First-principles data

- HfZrCuSi4 [Cmcm], (001) surface plane, 7.3 Å thick film: DFT (r2SCAN) average nearest-neighbor distance 2.468 Å, vertical distance between the film's topmost and bottommost nuclei 5.753 Å, shortest nearest-neighbor distance 2.240 Å
- Y2Ni2Sn, (100) film, thickness t ≈ 7 Å (ordered-cell indices), Pt substitution at the outermost Ni sites: DFT-PBEsol average nearest-neighbor distance 2.700 Å, out-of-plane distance between the outermost atoms 5.979 Å, d_NN between a substituted site and the rest of the film 2.613 Å
- BaMg2Au [R3m], (11-20) surface, 7.2 Å film: DFT (r2SCAN) average nearest-neighbor distance 2.892 Å, vertical distance between the film's topmost and bottommost nuclei 6.022 Å, shortest nearest-neighbor distance 2.694 Å
- GaAl2PAs2 [Immm], (100) surface, 3.6 Å film: DFT (r2SCAN) average nearest-neighbor distance 2.351 Å, vertical distance between the film's topmost and bottommost nuclei 2.619 Å, shortest nearest-neighbor distance 2.293 Å
- FeSb2 (iron diantimonide) [Pnnm], (010) surface plane, 16.1 Å thick film: DFT-PBEsol (remark: doubtful) average nearest-neighbor distance 2.502 Å, vertical distance between the film's topmost and bottommost nuclei 14.82 Å, shortest nearest-neighbor distance 2.426 Å
- TiNbSi4 [F222], (110) surface plane, 4.1 Å thick film: DFT-PBEsol average nearest-neighbor distance 2.489 Å, vertical distance between the film's topmost and bottommost nuclei 2.273 Å, shortest nearest-neighbor distance 2.447 Å
- Y3PSe2, (10-10) film, ~14 Å thick ({211} of the parent cubic lattice), outermost Y replaced by La: DFT-PBEsol average nearest-neighbor distance 2.767 Å, out-of-plane distance between the outermost atoms 12.75 Å, d_NN between a substituted site and the rest of the film 2.772 Å
- TiTaIn2 [P4/mmm], (110) surface, 6.2 Å film: DFT (r2SCAN) average nearest-neighbor distance 2.923 Å, vertical distance between the film's topmost and bottommost nuclei 4.551 Å, shortest nearest-neighbor distance 2.773 Å